Calculated properties

| Compound | Symmetry | Case | Method | Result |
|---|---|---|---|---|
| W3Ni2N | P4_132 | - | optPBE-vdW | density of electronic states g(E) within roughly 0.4 eV on either side of the Fermi level 0.576 states/eV per atom |
| Pt2Si3 | P63/mmc | Ni substituting for Pt, 1 in 16 | AM05 | density of electronic states g(E) within roughly 0.4 eV on either side of the Fermi level 0.291 states/eV per atom |
| GaAl5P6 | P-4m2 | neutral Ga antisite on the Al site (site 3 of 3), 48-atom cell, from the pure elements | SevenNet-l3i5 (machine-learned potential) | formation energy E_f 0.43 eV |
| LaSc5Rh4 | P4/mmm | - | DFT (r2SCAN) | a-axis lattice constant 3.228 Å; c-axis length 18.41 Å |